Calculated properties

According to DFT-r2SCAN, SrMg3O4 (space group Pm-3m) has a formation energy of -2.59 eV/atom.
According to r²SCAN+D3(BJ), RbTaSBr4 (space group C2) has a lowest optical phonon at the zone centre (negative if imaginary) of 41.39 cm⁻¹.